Ga₂NAs (space group Cm), neutral vacant gallium site (next to 2 N), simulation box of 32 atoms by PBEsol -> DOS within ~0.4 eV of EF 0.144 states/eV per atom
Y2Au3Zn4Al (space group P-4m2), Ni substituting for Zn (site 3 of 3), 1 in 16 by PBEsol -> DOS within ~0.4 eV of EF 0.478 states/eV per atom
BaZnAlSi₂ (space group I4̄m2), neutral vacant barium site, simulation box of 25 atoms by r2SCAN -> DOS within ~0.4 eV of EF 0.272 states/eV per atom
VCu₅Al₂ (space group Pmmm), neutral aluminum-on-copper antisite (next to 8 Cu), simulation box of 32 atoms by r2SCAN -> DOS within ~0.4 eV of EF 0.315 states/eV per atom, total magnetic moment per cell 0.000 μ_B, largest atomic spin magnetic moment 1.972 μ_B
Zr₄GaSnN₂ (space group P6̄m2), neutral gallium-on-zirconium antisite (site 1 of 2), simulation box of 32 atoms by HSE06 -> DOS within ~0.4 eV of EF 0.335 states/eV per atom
LaRh₄Ge₂ (space group P4₂/mnm) by HSE06 -> DOS within ~0.4 eV of EF 0.482 states/eV per atom
Cu₃AuLi₁₆ (space group I4/m) by r2SCAN+SOC -> DOS within ~0.4 eV of EF 0.350 states/eV per atom, E_mix (ref. AuLi₄ and CuLi₄, both I4/m) 0.295 meV/atom
Ta2AgF12 (space group P-1) by HSE12s -> DOS within ~0.4 eV of EF 0.188 states/eV per atom
YAg₅Al₇ (space group C2), gallium replacing aluminum (next to 6 Ag, 7 Al and 1 Y), sublattice concentration 1/14 by r2SCAN -> DOS within ~0.4 eV of EF 0.241 states/eV per atom
CrPt2Al4 (space group C2/m), Ge substituting for Al (11-fold site), 1 in 24 by r2SCAN -> DOS within ~0.4 eV of EF 0.172 states/eV per atom, spin polarisation near the Fermi level -1.20 %, total magnetic moment per cell 0.104 μ_B, largest atomic spin magnetic moment 3.298 μ_B
Ir2Rh2Zn2AlIn (space group P-42m) by r2SCAN+SOC (remark: doubtful) -> DOS within ~0.4 eV of EF 0.307 states/eV per atom
Ca₃Cu₇Ga₂ (space group C2/m), neutral vacant calcium site (20-fold site), simulation box of 36 atoms by HSE06 -> DOS within ~0.4 eV of EF 0.368 states/eV per atom
Ba₂Nb₅O₉ (space group P4/mmm), nitrogen replacing oxygen (site 4 of 4), sublattice concentration 1/18 by HSE06 -> DOS within ~0.4 eV of EF 0.118 states/eV per atom
Co₄Ni (space group I4/m) by MS-PBEl -> DOS within ~0.4 eV of EF 0.871 states/eV per atom, spin polarisation near the Fermi level -67.19 %, largest atomic spin magnetic moment 1.840 μ_B
FeNi3P2 (space group C2/c) by LDA -> DOS within ~0.4 eV of EF 0.471 states/eV per atom
Cu7Al (space group Fm-3m), neutral Cu-on-Al antisite, 32-atom cell by HSE06 -> DOS within ~0.4 eV of EF 0.225 states/eV per atom
Sn5C3Ge2 (space group P3m1), neutral Ge vacancy (site 1 of 2), 30-atom cell by r2SCAN -> DOS within ~0.4 eV of EF 0.149 states/eV per atom
Ru₂Co₃NiAl₆ (space group Pmmm), neutral vacant aluminum site (next to 6 Al, 4 Co and 4 Ru), simulation box of 24 atoms by HISS -> DOS within ~0.4 eV of EF 0.283 states/eV per atom
ZrTi4N2 (space group R-3m), W substituting for Ti (site 2 of 2), 1 in 16 by r2SCAN -> DOS within ~0.4 eV of EF 0.840 states/eV per atom
Co₇Ge (space group Pmm2), neutral vacant germanium site, simulation box of 32 atoms by r2SCAN -> DOS within ~0.4 eV of EF 0.827 states/eV per atom, spin polarisation near the Fermi level -65.23 %, total magnetic moment per cell 49.1 μ_B, largest atomic spin magnetic moment 1.946 μ_B
Nb₂PtSi₂ (space group C2/m), neutral oxygen interstitial, simulation box of 30 atoms by OFR2 (remark: doubtful: the average over energy may be far from the value at the Fermi level itself, and can even change the other way) -> DOS within ~0.4 eV of EF 0.447 states/eV per atom
Ca2Pt2Ge (space group Fdd2), neutral Ge vacancy, 30-atom cell by HSE06 -> DOS within ~0.4 eV of EF 0.288 states/eV per atom
ScZrRh₂ (space group P4/mmm), niobium replacing scandium, sublattice concentration 1/8 by HSE06 -> DOS within ~0.4 eV of EF 0.425 states/eV per atom
ZrIn2Ga (space group I4/mmm), neutral Zr-on-In antisite, 36-atom cell by PBEsol -> DOS within ~0.4 eV of EF 0.377 states/eV per atom
TiTaCu (space group P4/nmm), neutral carbon interstitial, simulation box of 24 atoms by PBEsol -> DOS within ~0.4 eV of EF 0.830 states/eV per atom
BaIrIn₂ (space group R3m), tin replacing indium (site 2 of 2), sublattice concentration 1/16 by r2SCAN+D3(BJ)-ATM -> DOS within ~0.4 eV of EF 0.509 states/eV per atom
Sc2Rh3Ga (space group P-3m1) by r2SCAN+SOC -> DOS within ~0.4 eV of EF 0.284 states/eV per atom
Pt₃GaO₈ (space group R3̄m), neutral gallium-on-platinum antisite, simulation box of 24 atoms by optB88-vdW -> DOS within ~0.4 eV of EF 0.657 states/eV per atom
MnAu₇ (space group I4/mmm), neutral manganese self-interstitial, simulation box of 32 atoms by HSE06 -> DOS within ~0.4 eV of EF 0.254 states/eV per atom, spin polarisation near the Fermi level -2.22 %, total magnetic moment per cell 4.38 μ_B, largest atomic spin magnetic moment 4.480 μ_B
La₂Pd₂Bi (space group P4/mbm), neutral vacant bismuth site, simulation box of 30 atoms by rSCAN -> DOS within ~0.4 eV of EF 0.581 states/eV per atom
Ba2PtPd3Ga4 (space group C222), Ag substituting for Pd (5-fold site), 1 in 9 by r2SCAN -> DOS within ~0.4 eV of EF 0.495 states/eV per atom
MgHfZn₂ (space group Fm3̄m), copper replacing magnesium, sublattice concentration 1/8 by r2SCAN+SOC -> DOS within ~0.4 eV of EF 0.292 states/eV per atom